First-principles data

formula & symmetry & system & theory & result \\
\hline
SnPbTe$_2$ & R3m & - & DFT-r2SCAN & frequency of the lowest Γ-point optical mode (negative values denote imaginary frequencies) 39.39 cm-1 \\
NaScGeO4 & I-4 & - & DFT-r2SCAN & frequency of the lowest Γ-point optical mode (negative values denote imaginary frequencies) 150.0 cm-1; average high-frequency dielectric constant 2.737; long-wavelength refractive index n$_∞$ averaged over polarisation directions 1.655; n$_e$ − n$_o$ 0.080 \\
ordered HgSe$_{0.8}$Te$_{0.2}$ & R3m & - & PET-OMat-S (machine-learned potential) & frequency of the lowest Γ-point optical mode (negative values denote imaginary frequencies) 16.69 cm-1 \\
Ga$_2$InBSb$_4$ & Pm & +3% biaxial strain in the (001) plane, other dimensions held & DFT-PBEsol & frequency of the lowest Γ-point optical mode (negative values denote imaginary frequencies) 36.81 cm-1 \\
Ni$_2$HfSi$_2$ & I4/mmm & at 20 GPa & HSEsol & frequency of the lowest Γ-point optical mode (negative values denote imaginary frequencies) 175.2 cm-1 \\
CuNiTe & F$\bar{4}$3m & -1% biaxial strain in the (001) plane & DFT (LDA) & frequency of the lowest Γ-point optical mode (negative values denote imaginary frequencies) 121.1 cm-1 \\
L12 Pt$_3$Mn & - & +1.6% biaxial strain in the (110) plane & DFT-PBEsol & frequency of the lowest Γ-point optical mode (negative values denote imaginary frequencies) 115.8 cm-1 \\
GaSc$_2$N$_3$ & Cmcm & - & DFT-PBEsol & frequency of the lowest Γ-point optical mode (negative values denote imaginary frequencies) 73.81 cm-1 \\